{"compound": "cubic perovskite BaFeO3", "system": "Mn_Fe defect, site fraction 1/7", "method": "r2SCAN", "net spin moment of the cell [μB]": 27}
{"compound": "Ge2 O6 Zr1", "space_group": "C2/c", "system": "Bi_Zr defect, site fraction 1/4", "method": "r2SCAN", "net spin moment of the cell [μB]": 1, "largest spin moment on one atom [μB]": 0.183}
{"compound": "Cd3 Mg1 Se6 Zn2", "space_group": "Cm", "system": "As_Se defect (site 4 of 6), site fraction 1/18", "method": "LDA", "remark": "doubtful", "net spin moment of the cell [μB]": 0.232, "largest spin moment on one atom [μB]": 0.040}
{"compound": "BaTiO3", "space_group": "Amm2", "system": "Ru substituting for Ti, 1 in 6", "method": "r2SCAN", "net spin moment of the cell [μB]": 2, "largest spin moment on one atom [μB]": 1.165}
{"compound": "Rb3SbF6", "space_group": "R3", "system": "S substituting for F (site 1 of 2), 1 in 24", "method": "PBEsol", "net spin moment of the cell [μB]": 1, "largest spin moment on one atom [μB]": 0.251}
{"compound": "BaIn2O4", "space_group": "I41/amd", "system": "N substituting for O, 1 in 16", "method": "mBEEF", "net spin moment of the cell [μB]": 0.999, "largest spin moment on one atom [μB]": 0.595}
{"compound": "Br2 Se2 Zr1", "space_group": "C2/m", "system": "Nb_Zr defect, site fraction 1/10", "method": "vdW-DF-cx", "net spin moment of the cell [μB]": 1, "largest spin moment on one atom [μB]": 0.640}
{"compound": "Al2O3", "space_group": "Pbcn", "system": "Te substituting for Al, 6.25% Te", "method": "r2SCAN", "net spin moment of the cell [μB]": 1, "largest spin moment on one atom [μB]": 0.219}
{"compound": "Na6 O9 S2", "space_group": "I4/mmm", "system": "V_S (q = 0) defect, cell size N_atoms = 34", "method": "PBEsol+SOC", "net spin moment of the cell [μB]": 6, "largest spin moment on one atom [μB]": 1.216, "largest orbital moment on one atom, in size [μB]": 0.002}
{"compound": "ordered W0.5Mo0.5SSe", "space_group": "P3m1", "system": "Sb_Se defect (next to 3 W), 12.5% Sb substitution", "method": "HSE06+D3(BJ)", "remark": "doubtful", "net spin moment of the cell [μB]": 0.500, "largest spin moment on one atom [μB]": 0.100}
{"compound": "AcOH", "space_group": "R-3m", "system": "N substituting for O, 1 in 8", "method": "r2SCAN", "net spin moment of the cell [μB]": 1}
{"compound": "B1 C3 K2 N3", "space_group": "Fdd2", "system": "O_N defect (5-fold site), site fraction 1/12", "method": "r2SCAN", "net spin moment of the cell [μB]": 1, "largest spin moment on one atom [μB]": 0.218}
{"compound": "O6 Sr2 Te1 Zn1", "space_group": "C2/m", "system": "Ag_Zn defect, site fraction 1/4", "method": "r2SCAN", "net spin moment of the cell [μB]": 1, "largest spin moment on one atom [μB]": 0.482}
{"compound": "gamma-yttrium disilicate", "space_group": "P2_1/c", "system": "Cd_Y defect, site fraction 1/8", "method": "AM05", "net spin moment of the cell [μB]": 0.993, "largest spin moment on one atom [μB]": 0.179}
{"compound": "Ruddlesden-Popper Ba2ZrO4", "space_group": "I4/mmm", "system": "Na substituting for Ba, 1 in 10", "method": "r2SCAN", "remark": "doubtful", "net spin moment of the cell [μB]": 1}
{"compound": "B1 Ba4 O7", "space_group": "P1", "system": "far configuration", "method": "r2SCAN+D4", "net spin moment of the cell [μB]": 2, "largest spin moment on one atom [μB]": 0.084}
{"compound": "calcium titanate (CaTiO3)", "space_group": "Imma", "system": "As_O defect (4-fold site), site fraction 1/24", "method": "WC", "net spin moment of the cell [μB]": 1, "largest spin moment on one atom [μB]": 0.495}
{"compound": "In3 N7 Sc3 Y1", "space_group": "Cm", "system": "V_In (q = 0) defect (site 1 of 3), cell size N_atoms = 42", "method": "r2SCAN+D3(BJ)-ATM", "remark": "doubtful: the moment doesn't fit the electron count, so bands are partly filled on this k-mesh", "net spin moment of the cell [μB]": 2.852, "largest spin moment on one atom [μB]": 0.436}
{"compound": "F6 Mn1 Sr1", "space_group": "R-3m", "system": "Cl_F defect, site fraction 1/24", "method": "LDA+U", "net spin moment of the cell [μB]": 12, "largest spin moment on one atom [μB]": 2.852}
{"compound": "Au1 Br4 Fr5", "space_group": "Fmmm", "system": "S_Br defect (site 2 of 2), site fraction 1/12", "method": "r2SCAN", "net spin moment of the cell [μB]": 1}
{"compound": "BaLaAgS3", "space_group": "P21/m", "system": "neutral S-on-Ag antisite, 24-atom cell", "method": "MS0", "net spin moment of the cell [μB]": 0.998, "largest spin moment on one atom [μB]": 0.245}
{"compound": "Ca3 Mn1 Ni1 O6", "space_group": "R-3c", "system": "V_Mn (q = 0) defect, cell size N_atoms = 44", "method": "r2SCAN+rVV10", "remark": "not the ground state", "net spin moment of the cell [μB]": 21, "largest spin moment on one atom [μB]": 2.564}
{"compound": "cesium calcium iodide (CsCaI3)", "space_group": "R-3c", "system": "Se_I defect, site fraction 1/18", "method": "r2SCAN+D3(BJ)-ATM", "net spin moment of the cell [μB]": 1, "largest spin moment on one atom [μB]": 0.682}
{"compound": "F6 Li1 Rb1 Sn1", "space_group": "P312", "system": "H_i (q = 0) defect, cell size N_atoms = 27", "method": "LDA", "net spin moment of the cell [μB]": 1, "largest spin moment on one atom [μB]": 0.366}
{"compound": "HoOH", "space_group": "F-43m", "system": "N substituting for O, 12.5% N", "method": "TASK", "net spin moment of the cell [μB]": 33, "largest spin moment on one atom [μB]": 3.959}
{"compound": "B2 Ga1 Lu1 O6", "space_group": "R-3", "system": "N_O defect, 16.7% N substitution", "method": "r2SCAN", "net spin moment of the cell [μB]": 1, "largest spin moment on one atom [μB]": 0.505}
{"compound": "Fe1 La2 Li1 O6", "space_group": "R-3", "system": "Pd_Li defect, site fraction 1/4", "method": "PBEsol+U", "remark": "not the ground state", "net spin moment of the cell [μB]": 15, "largest spin moment on one atom [μB]": 3.334}
{"compound": "Cs2 Mn3 Te4", "space_group": "Ibam", "system": "As_Te defect, site fraction 1/16", "method": "PBEsol", "remark": "not the ground state; doubtful: it relaxed to a cell whose proportions differ from the given one's by over 8%", "net spin moment of the cell [μB]": 55, "largest spin moment on one atom [μB]": 4.338}
{"compound": "Ba3 Cr2 S6", "space_group": "R-3c", "system": "Sr_Ba defect, site fraction 1/12", "method": "r2SCAN+rVV10", "remark": "not the ground state", "net spin moment of the cell [μB]": 24, "largest spin moment on one atom [μB]": 2.996}
{"compound": "ordered CsCl0.75Br0.25", "space_group": "Pm-3m", "system": "S_Br defect, site fraction 1/4", "method": "PBEsol", "net spin moment of the cell [μB]": 1, "largest spin moment on one atom [μB]": 0.829}
{"compound": "Ca1 F6 Mn1", "space_group": "R-3", "system": "Mn_i (q = 0) defect, cell size N_atoms = 32", "method": "PBEsol", "net spin moment of the cell [μB]": 19, "largest spin moment on one atom [μB]": 4.077}
{"compound": "Ag2 S3 Sn1 Te1 Zn1", "space_group": "P1", "system": "Cl_Te defect, site fraction 1/5", "method": "r2SCAN+rVV10", "net spin moment of the cell [μB]": 0.957, "largest spin moment on one atom [μB]": 0.150}